Calculated properties

Q: What does DFT (r2SCAN) give for ordered CuGa0.5Al0.5Te2 (Pmn2_1, No. 31)?
A: The bulk modulus is 55 GPa.

Task: estimate the r2SCAN+rVV10 result for Cs3TaS4 (Pnma, No. 62).
Answer: bulk modulus 19 GPa

Q: What does r2SCAN+rVV10 give for LiGaS2 (I-42d, No. 122)?
A: The bulk modulus is 50 GPa.

Task: estimate the r2SCAN+U result for Ca6FeCr5O24 (I-4m2).
Answer: bulk modulus 79 GPa

Task: estimate the r2SCAN+rVV10 result for ordered InSe0.75S0.25 (P6_3mc, No. 186).
Answer: bulk modulus 29 GPa

Q: What does DFT (r2SCAN) give for hermannroseite (CaCu(PO4)(OH))?
A: The bulk modulus is 95 GPa.

Q: What does DFT (r2SCAN) give for ZrMo2O6 (P21/c)?
A: The bulk modulus is 255 GPa.

Q: What does DFT (r2SCAN) give for Sc4Ti9C11 (C2/m, No. 12)?
A: The bulk modulus is 179 GPa.

Task: estimate the DFT (r2SCAN) result for LiNi15Th16N32 (I4/m).
Answer: bulk modulus 184 GPa

Q: What does DFT (r2SCAN) give for Cs4Hf10Zr4C7O14 (R3, No. 146)?
A: The bulk modulus is 101 GPa.

Task: estimate the DFT (r2SCAN) result for Hf2RuBi2 (I4/mmm, No. 139).
Answer: bulk modulus 44 GPa

Q: What does DFT (r2SCAN) give for LaRu2Ge2 (I4/mmm)?
A: The bulk modulus is 124 GPa.

Q: What does DFT (r2SCAN) give for NbAsO4 (P2_1/c, No. 14)?
A: The bulk modulus is 62 GPa.

Q: What does DFT (r2SCAN) give for ZnTa2O4 (P6_3/mmc, No. 194)?
A: The bulk modulus is 173 GPa.

Task: estimate the DFT (r2SCAN) result for MgTa2B6 (P6/mmm).
Answer: bulk modulus 234 GPa

Task: estimate the DFT (r2SCAN) result for ordered Ga0.75Al1.25O3 (Cm, No. 8).
Answer: bulk modulus 196 GPa

Task: estimate the DFT (r2SCAN) result for Li23Zr12N23 (R3, No. 146).
Answer: bulk modulus 136 GPa

Task: estimate the DFT (r2SCAN) result for GaAl7Sb8 (P3m1).
Answer: bulk modulus 55 GPa

Q: What does DFT (r2SCAN) give for DyMgCu4 (F-43m, No. 216)?
A: The bulk modulus is 105 GPa.

Task: estimate the DFT (r2SCAN) result for Na2WO4 (Cmcm, No. 63).
Answer: bulk modulus 42 GPa

Q: What does DFT-PBEsol give for BaBe13 (Fm-3c, No. 226)?
A: The bulk modulus is 92 GPa.

Task: estimate the r2SCAN+D4 result for Sb5Te (C2/m, No. 12).
Answer: bulk modulus 21 GPa

Task: estimate the DFT (r2SCAN) result for Cd6Si2As5Cl5 (C2, No. 5).
Answer: bulk modulus 32 GPa

Q: What does DFT (r2SCAN) give for PbZr2GeO8 (I-42m, No. 121)?
A: The bulk modulus is 188 GPa.